When an O vacancy near the interface of amorphous HfO2 on amorphous InGa3Zn2O8 (5.0 Å into the amorphous InGa3Zn2O8 from interface 2, at a site bonded to 2 Ga + 1 In) is calculated with r2SCAN (remark: one site in one model; one charge is only metastable; the glass itself may hold the carrier; a nearby site is lower; a lower state of another sort isn't counted; includes a wider rearrangement of the stack; not converged with the cell's size; a lower structure may be missing; the same calculation in HSE06 missed its lab check), the ε(+2/0) − E_VBM, a-InGa3Zn2O8 is 2.07 eV.